Computed values

the gas-phase dissociative ionization e⁻ + Ga(dmae) → Ga + dmae⁺ (rearranged) + 2 e⁻, dmae: 2-dimethylaminoethoxo by PBE0-D3(BJ)//ωB97X-D3(BJ) (remark: not checked against measurements) -> thermochemical threshold at 0 K 9.26 eV